At the r2SCAN level, the 237Np Mössbauer spectrum of NpH3 (neptunium trihydride) (Cmc21) shows an average Mössbauer isomer shift (IS) referenced to NpAl2 of 17 mm/s.